DFT results

EuAuGe [P-6m2] was studied in LDA (VWN), where its total magnetic moment per atom equals 2.3 μB/atom.
Within DFT (LDA), CuHg2GaTe4 [I-42m, No. 121] is found to have a ΔEf of -0.2 eV/atom.
Au2AgZn [P4mm, No. 99] was studied in vdW-DF2, where its electronic density of states near the Fermi level (within about 0.2 eV) equals 0.307 states/eV per atom and its average band velocity magnitude at EF equals 10.78 10⁵ m/s.
Ni2In [Fd-3m, No. 227] was studied in DFT (LDA), where its ΔEf equals 0.0 eV/atom.